| Crystal | System | Functional | Remark | Log10 of the rate of crossing the barrier in s⁻¹ (from the gas at 1 Torr, per free site, 200 °C) | Log10 of the rate of crossing the barrier in s⁻¹ (from the gas at 1 Torr, per free site, 300 °C) | Log10 of the rate of crossing the barrier in s⁻¹ (from the gas at 1 Torr, per free site, 400 °C) | Log10 of the rate constant of crossing the barrier in s⁻¹ (from the adsorbed state, 100 °C) | Log10 of the rate constant of crossing the barrier in s⁻¹ (from the adsorbed state, 200 °C) | Log10 of the rate constant of crossing the barrier in s⁻¹ (from the adsorbed state, 300 °C) |
|---|---|---|---|---|---|---|---|---|---|
| amorphous InGaZnO4 with 6.9 OH groups per square nanometer | reaction O-ZnEt* + H2O → O-Zn(OH)* + C2H6 (co-reactant's ligand exchange; following O-H* + ZnEt2 → O-ZnEt* + C2H6; the grafted Zn is bonded to two O of the surface), 1.16 nm² cell | transition-state theory on r2SCAN+rVV10 | this method missed its lab check on barriers; one patch of a glass that a learned potential made; the barrier may be largely the molecule's release from another site | -1.5 | -1.2 | -1.0 | -3.4 | -0.2 | 1.9 |